DFT results

Within r2SCAN+rVV10, a sheet of BiSbSe3 (No. 160) (1 monolayer) (remark: doubtful) is found to have an IP of 5.92 eV. A sheet of WSSe (No. 160) (1 monolayer) was studied in HSE06@PBE (remark: doubtful), where its IP equals 6.01 eV. Within DFT (PBE), the (100) surface of beta-Ga2O3 (C2/m) (11.9 Å film) is found to have an IP of 7.16 eV. A (001) film of SrO (about 13 Å thick) was studied in DFT (PBEsol), where its IP equals 3.64 eV. TiHfO4 (1 0 0) (No. 12) (10.0 Å slab) was studied in DFT (PBEsol), where its IP equals 6.06 eV. A sheet of In2SeS (No. 164) (number of layers: 2) was studied in PBE+D2, where its IP equals 5.97 eV. CdTe (1 1 0) (13.9 Å slab) was studied in hybrid DFT (HSE06), where its IP equals 5.72 eV. As measured, the (110) surface of CdTe (F-43m) has an ionisation energy of 5.79 eV (single crystal, (110) face, 1x1 surface). ZnSe (1 1 0) (14.2 Å slab) was studied in DFT-LDA, where its IP equals 5.90 eV. Measurements on it find an ionisation energy of 6.82 eV ((110) face, photothreshold). Within vdW-DF2, a sheet of MoO2Br2 (Cc) (2 layers) is found to have an IP of 6.81 eV. Ga2AlInP4 (0 1 0) (No. 8) (9.9 Å slab) was studied in DFT (PBEsol), where its IP equals 5.48 eV. Within DFT (r2SCAN), GaInS2Te (0 1 0) (No. 44) (15.0 Å slab) is found to have an IP of 5.50 eV. A sheet of PtSnSe4 was studied in hybrid DFT (HSE06) (remark: doubtful: this k-mesh is coarse for a metal), where its IP equals 6.09 eV. A sheet of 1T-SnSe2 (number of layers: 5) was studied in HSEsol, where its IP equals 6.39 eV. rock-salt MgSe (1 1 0) (5.8 Å slab) was studied in LAK, where its IP equals 4.81 eV. Within PBE+rVV10L, a sheet of WS3 (No. 130) (1 monolayer) is found to have an IP of 5.82 eV. A sheet of MoWSe4 (No. 51) (number of layers: 2) was studied in DFT-LDA, where its IP equals 5.26 eV. A sheet of In4Se3S (Pmn21) (1 layer) was studied in HSE06@PBE (remark: doubtful), where its IP equals 6.58 eV. Within DFT (r2SCAN), hexagonal Na3Sb (0001) (4.8 Å slab) is found to have an IP of 2.80 eV. In experiments on Na3Sb (P63/mmc), the ionisation energy is 3.1 eV (film, photoelectric threshold energy, photoemission threshold). A sheet of 1T-PtSe2 (number of layers: 3) was studied in DFT (r2SCAN), where its IP equals 4.81 eV. Zn2MgO3 (1 1 0) (No. 36) (9.7 Å slab) was studied in DFT (PBE), where its IP equals 5.70 eV. The (110) surface of tetragonal SiS2 (I-42d) (8.0 Å film) was studied in HSE06@PBE, where its IP equals 7.52 eV. orthorhombic ZnSiN2 (1 0 0) (No. 33) (7.9 Å slab) was studied in DFT (PBE), where its IP equals 5.55 eV. BiNbLi2O6 (11-20) (No. 148) (5.2 Å slab) was studied in DFT (PBEsol), where its IP equals 6.76 eV. Within DFT (PBEsol), ZnGaInO4 (11-20) (No. 160) (5.0 Å slab) is found to have an IP of 5.86 eV.